Simulation summary

Compound; Symmetry; System; Method; Remark; Result
La6Pd9Au3Si2Sb10; P2; far pair; HISS; -; density of states within about 0.4 eV of the Fermi level 0.261 states/eV per atom
trigonal YAlSi; P31m, trigonal; neutral O in an interstitial position, periodic cell with 27 atoms; DFT-HSE06; -; density of states within about 0.4 eV of the Fermi level 0.318 states/eV per atom
Ru4Ir3RhCo2; C2; -; DFT-PBEsol; -; "density of states within about 0.4 eV of the Fermi level 1.086 states/eV per atom; spin polarisation near the Fermi level -2.17 %; largest spin moment on one atom 0.866 μB; energy of mixing from Ru2Rh2Co and Ru2Ir2Co in the Immm structure -2.93 meV/atom"
hexagonal BaPd6Ge4; P-6m2, hexagonal; Ge-site Si (9-fold site), on 1 of 12 sublattice sites; DFT-PBEsol; -; density of states within about 0.4 eV of the Fermi level 0.440 states/eV per atom
Mg6Ir; Cmcm; -; DFT-PBEsol; -; density of states within about 0.4 eV of the Fermi level 0.454 states/eV per atom
NbWMn4; F-43m; Zr substituting for W, 1 in 4; DFT-PBEsol; -; "density of states within about 0.4 eV of the Fermi level 1.437 states/eV per atom; spin polarisation near the Fermi level 1.07 %; largest spin moment on one atom 0.292 μB"
Nb2BGe; P63/mmc; neutral Ge vacancy, 32-atom cell; DFT-r2SCAN; doubtful; density of states within about 0.4 eV of the Fermi level 0.506 states/eV per atom
monoclinic TaMoS3Te; Pm, monoclinic; neutral S-site vacancy (site 6 of 6), periodic cell with 24 atoms; r2SCAN+rVV10; -; density of states within about 0.4 eV of the Fermi level 0.316 states/eV per atom